| formula | space group | theory | result |
|---|---|---|---|
| trigonal Ca$_2$Tl$_3$In | #164 | r2SCAN | calculated energy gap 0.0 eV |
| cubic Ni$_3$Ga$_3$Si$_4$ | #229 | r2SCAN | density ρ 6.12 g cm⁻³; cohesive energy per atom 4.37 eV per atom; DOS at the Fermi level 0.159 per eV per atom |
| tetragonal TlCu$_4$Se$_3$ | #123 | linear response in PBEsol | electron-phonon coupling constant λ 0.26 |
| trigonal ordered Pd$_2$Ga$_{0.5}$Al$_{2.5}$ | #164 | r2SCAN | density ρ 6.56 g cm⁻³; energy above the lowest-energy combination of other phases 16 meV per atom; cohesive energy per atom 4.48 eV per atom; DOS at the Fermi level 0.22 per eV per atom |